DFT results

r²SCAN+D3(BJ) gives ordered Ga₀.₅Al₀.₅Se [P-6m2] (biaxially strained by -2% in the (0001) plane) a m_h* (harmonic average over directions) of 0.429 m0, a median energy of optical excitations of 5.521 eV, a ΔE vs. the undeformed cell of 8.346 meV/atom and a ⟨σ_∥⟩ (tension positive) of -2.705 GPa.
DFT-LDA predicts that NbOF₂ [P4/mmm] has a C13 of 27.48 GPa, a C33 of 586.5 GPa, a C44 of 25.61 GPa, a Hill-averaged Poisson ratio of 0.336, a longitudinal sound speed in the polycrystalline material of 7.684 km/s and an isotropic aggregate V_S of 3.817 km/s.
optB86b-vdW predicts that RhHf₂ [I4/mmm] (at the lattice parameters of Ti₂Rh) has an electronic DOS in a window of about ±0.2 eV centered on the Fermi energy of 0.542 states/eV per atom and an average v_F of 4.398 10⁵ m/s.
PET-OMat-S (machine-learned potential) predicts that Ni₇Co₂Fe₃ [C2] (biaxially strained by -1% in the (001) plane) has a volume of 10.8 Å³/atom.
DFT (PBEsol) gives Co₆WTa [Pmm2] (biaxially strained by +2% in the (001) plane) a volume of 11.7 Å³/atom.
SCAN gives VAu [P4/mmm] (remark: doubtful: it includes the strain energy of another functional's geometry) an E_form of -0.06 eV/atom.
Stillinger-Weber (force field) predicts that ordered Zn₀.₄Cd₀.₆Se₀.₁S₀.₁Te₀.₈ [P1] (biaxially strained by -0.5% in the (001) plane) has a volume of 29.8 Å³/atom.
SevenNet-0 (machine-learned potential) gives Ti6Mn5Al [Immm] a Voigt–Reuss–Hill shear modulus of 53.98 GPa, an E_VRH of 145.8 GPa, a Hill-averaged Poisson ratio of 0.350, a longitudinal sound speed in the polycrystalline material of 6.281 km/s, an isotropic aggregate V_S of 3.017 km/s and a Debye temperature from elastic constants of 421.6 K.
HSE06 hybrid DFT gives Cd2TaN3 [C2/m] (+1.6% uniaxial strain along [100]) a cell parameter a of 5.712 Å, a unit-cell edge length b of 9.698 Å, a unit cell dimension c of 5.821 Å, a mass density of 9.846 g/cc, a mean nearest-neighbour (NN) spacing of 2.173 Å and a shortest N nearest-neighbour distance of 2.071 Å.
DFT (PBEsol) gives AlIn₂B₂N₅ [Cm] an average electron effective mass of 0.28 m0.
rVV10 gives joséite-B (Bi₄Te₂S) a volume of 33.9 Å³/atom.
EAM (force field) gives Ag4Co [Ibam] (+1.5% uniaxial strain along [100]) a volume of 16.7 Å³/atom.
HSE06+D3(BJ) predicts that C₄H₁₆Cl₄FeN₂ [P2₁/c] (under 2 GPa pressure) has a net magnetization of 0.15 Bohr magnetons per atom.
HSE06 hybrid DFT predicts that HfGe3O8 [Cc] has a calculated energy band gap of 4.46 eV.
HSE06 hybrid DFT predicts that Al₃Fe₅ [Cmmm] (uniaxial [001] strain of +0.75%) (remark: doubtful: the cells may be in different spin or electronic states, so their differences needn't come from the stated change) has an electronic DOS in a window of about ±0.2 eV centered on the Fermi energy of 0.287 states/eV per atom, a spin polarization near E_F of -17.31 % and a highest spin moment of any atom of 2.925 μB.
MACE-MPA-0 (machine-learned potential) predicts that Ni₆Pd₅Pt [Pmm2] has a volume of 13.4 Å³/atom.
r2SCAN meta-GGA gives Ni₄BPb [P4/mmm] a volume of 12.8 Å³/atom.
PET-MAD-S 1.6 (machine-learned potential) predicts that Au₂Mo₃ [I4/mmm] has a lowest optical-branch frequency at the BZ center (negative for an imaginary mode) of 92.52 cm-1.
CHGNet 0.3.0 (machine-learned potential) predicts that Al₂TiSr₃O₉ [P-3m1] (uniaxial [0001] strain of +1%) has a volume of 11.6 Å³/atom.
PBEsol+SOC gives Fe6Co2PdNi [P4mm] a net magnetization of 2.05 Bohr magnetons per atom.
DFT (PBEsol) gives ScMnPt2 [P4/mmm] an electronic DOS in a window of about ±0.2 eV centered on the Fermi energy of 0.423 states/eV per atom, an average v_F of 4.154 10⁵ m/s, a spin polarization near E_F of -86.19 %, a Voigt–Reuss–Hill shear modulus of 84.26 GPa, an E_VRH of 218.9 GPa and a C11 of 255.6 GPa.
rev-vdW-DF2 gives Mo3PtS7Te [Pm] a volume of 19.8 Å³/atom.
rigid-ion Morse (force field) predicts that ordered Mg₀.₅Zn₀.₅O [Cm] has an energy per atom referenced to the Pm atomic arrangement of 1.154 meV/atom.
rVV10 predicts that RuF₂Br₂ [Cmmm] (remark: not the ground state) has a volume of 20.0 Å³/atom.
mBEEF predicts that Fe₃Ta₂Ti [P4/mmm] (remark: doubtful) has an E_form of -0.24 eV/atom.
PET-MAD-S 1.6 (machine-learned potential) predicts that NaAgIn2Se4 [Fmm2] has a volume of 29.0 Å³/atom.
r2SCAN meta-GGA predicts that PtTi₂SiGe [Cmmm] has a volume of 15.2 Å³/atom.
SevenNet-0+D3(BJ) (machine-learned potential) predicts that PdCs₂F₃Br [Amm2] (biaxially strained by -1.5% in the (001) plane) has a ΔE vs. the undeformed cell of 1.280 meV/atom and a ⟨σ_∥⟩ (tension positive) of -0.526 GPa.
DFT (PBEsol) predicts that Bi₂SbSe₄ [Imma] has an E_form of -0.27 eV/atom.
N12 predicts that AlZr₃C [Pm-3m] has a volume of 17.9 Å³/atom.
DFT (PBEsol) gives Mn₃NbTi₂ [P4/mmm] (uniaxial [001] strain of -1.5%) a power reflection coefficient at 589 nm of 62.35 %, a n(589 nm) of 4.760, an imaginary refractive index (589 nm) of 4.171, a n(193 nm) of 0.736 and an imaginary refractive index (193 nm) of 2.664.
HSEsol predicts that ZrCdN₂ [I4₁/amd] has a calculated smallest direct gap of 2.744 eV and a m_h* (harmonic average over directions) of 0.526 m0.